Simulation summary

## Ga3Pd2NiMg3 (P-62m)
r2SCAN meta-GGA results
spectral width of the indefinite-permittivity range: 0.00 eV
average interband contribution to Im(ε) in the 800–2500 nm range: 48

## SrZn2Al6 (P4/mmm)
r2SCAN meta-GGA results
spectral width of the indefinite-permittivity range: 0.00 eV
average interband contribution to Im(ε) in the 800–2500 nm range: 48